Computed values

DFT-LDA predicts that B2 cobalt aluminide (Pm-3m) (pressurized to 20 GPa) has a calculated bandgap energy of 0.0 eV. In the lab, CoAl (Pm-3m) at ambient pressure shows a band gap of 0 eV (metallic, no gap).